DFT results

AgCu2NbSe4 [P-42m, no. 111], V_Ag center, in the growth that favours it most | r²SCAN+rVV10 with HSE06 band edges | formation energy with the Fermi level at midgap 0.37 eV
CdAs2 [I4122], N on As's site, in the growth that favours it most | r²SCAN+rVV10 with HSE06 band edges | formation energy with the Fermi level at midgap 2.54 eV
Ba2CaAl2As4 [C2/m, no. 12], Li_Ca center, in the growth that favours it most | r²SCAN+rVV10 with HSE06 band edges | formation energy with the Fermi level at midgap 1.02 eV
Y3ONS2 [C2/m, no. 12], C_N center, in the growth that favours it most | r²SCAN with HSE06 band edges | formation energy with the Fermi level at midgap 2.27 eV
LiZn(CO3)(OH) [Pmn21, no. 31], Al_Zn center, in the growth that favours it most | r²SCAN with HSE06 band edges (remark: further charges may be stable) | formation energy with the Fermi level at midgap 1.25 eV
Hf7ZrO16 [P-1, no. 2], H_i center, in the growth that favours it most | r²SCAN with HSE06 band edges | formation energy with the Fermi level at midgap 1.07 eV
Zr2N2Se [P63/mmc, no. 194], S_N center, in the growth that favours it most | r²SCAN with HSE06 band edges | formation energy with the Fermi level at midgap 1.29 eV
8H-SiC [P63mc, no. 186], C_Si center, site 2b at 1/3 2/3 0.38, in the growth that favours it most | r²SCAN with HSE06 band edges | formation energy with the Fermi level at midgap 3.23 eV
YSc3O6 [Ia-3, no. 206], N_O center, in the growth that favours it most | r²SCAN with HSE06 band edges (remark: further charges may be stable) | formation energy with the Fermi level at midgap 1.74 eV
LaInS3 [Pnma], S vacancy, site 4c at 0.35 0.25 0.51, in the growth that favours it most | r²SCAN with HSE06 band edges (remark: further charges may be stable) | formation energy with the Fermi level at midgap 0.38 eV
CaB4O7 [Pmn21, no. 31], Cl_O center, site 2a at 0 0.78 0.6, in the growth that favours it most | r²SCAN with HSE06 band edges (remark: further charges may be stable) | formation energy with the Fermi level at midgap 3.96 eV
C17H17NO4Zn [C2, no. 5], V_C center, site 4c at 0.02 0.75 0.28, in equilibrium with the phases into which the crystal would decompose | r²SCAN+rVV10 with HSE06 band edges | formation energy with the Fermi level at midgap 0.76 eV
HP2-SiS2, Ti_Si center, site 4e at 0.37 0.13 0.0, in the growth that favours it most | r²SCAN with HSE06 band edges | formation energy with the Fermi level at midgap 0.75 eV
CsNaTiO3 [Cmcm, no. 63], Cs_Na center, in the growth that favours it most | r²SCAN with HSE06 band edges | formation energy with the Fermi level at midgap 1.65 eV
PdSe [P42/mbc, no. 135], Br_Se center, site 16i at 0.11 0.82 0.22, in the growth that favours it most | r²SCAN with HSE06 band edges (remark: further charges may be stable) | formation energy with the Fermi level at midgap 0.69 eV
C6H6N4O3Pb [P-1], Cl on O's site, site 2i at 0.21 0.11 0.02, in equilibrium with the phases into which the crystal would decompose | r²SCAN+rVV10 with HSE06 band edges (remark: further charges may be stable) | formation energy with the Fermi level at midgap 1.35 eV